First-principles data

orthorhombic CoNiCuPd in Pmm2 by DFT (PBEsol) (remark: doubtful: it includes the strain energy of another functional's geometry) => formation energy referenced to the Pmm2 phases of CoNiCu2 and CoNiPd2 -18.25 meV atom⁻¹
orthorhombic Co2Ni2Cu3Pd in Pmm2 by DFT (PBEsol) (remark: doubtful: it includes the strain energy of another functional's geometry) => formation energy referenced to the Pmm2 phases of CoNiCu2 and CoNiPd2 1.903 meV atom⁻¹